Simulation summary

When cubic LaTlFr2Cl6 in Fm-3m is calculated with HSE06, the theoretical electronic band gap is 4.65 eV.
When monoclinic La6GeTe5 in C2/m is calculated with HSE06, the theoretical electronic band gap is 0.00 eV.
When monoclinic YI2Cl in C2/m is calculated with HSE06, the theoretical electronic band gap is 3.76 eV.
When hexagonal AgCe3GeS7 in P6_3 is calculated with HSE06, the theoretical electronic band gap is 2.75 eV.
When orthorhombic Ru2Ge in Pnma is calculated with HSE06, the theoretical electronic band gap is 0.00 eV.
We ran HSE06 on monoclinic TcMgCeN3 in P2_1/m and found that its theoretical electronic band gap is 0.92 eV.
We ran HSE06 on rhombohedral MnTl3Na3Br8 in R-3m and found that its theoretical electronic band gap is 3.52 eV.
When monoclinic trirubidium hydrogen diselenate in C2/c is calculated with HSE06, the theoretical electronic band gap is 5.96 eV.
When tetragonal NiCaF4 in I4/mcm is calculated with HSE06, the theoretical electronic band gap is 5.18 eV.
We ran r²SCAN+rVV10 on SrB2O(OH)6·2H2O in P-1 and found that its theoretical electronic band gap is 5.72 eV.
We ran r²SCAN on tetragonal Ag3LaBa2O6 in P4/mmm and found that its theoretical electronic band gap is 0.00 eV.
When rhombohedral SnZrMn2O6 in R3 is calculated with r²SCAN+U, the theoretical electronic band gap is 2.79 eV.
We ran r²SCAN on orthorhombic Ni10NbLa in Pmmm and found that its theoretical electronic band gap is 0.00 eV.
We ran HSE06 on monoclinic C4H6S4 in P2_1/c and found that its theoretical electronic band gap is 1.80 eV.
When monoclinic C3H8N2S2 in P2_1/c is calculated with HSE06, the theoretical electronic band gap is 3.84 eV.
When monoclinic strontium molybdate(IV) in P2_1/m is calculated with HSE06, the theoretical electronic band gap is 0.86 eV.